r2SCAN meta-GGA gives AgPdFe2 (I4/mmm, tetragonal) a formation energy from the elements of 0.15 eV per atom.
r2SCAN+U gives TaFeAcSrO6 (P21, monoclinic) a G of 57 GPa and an E-modulus of 152 GPa.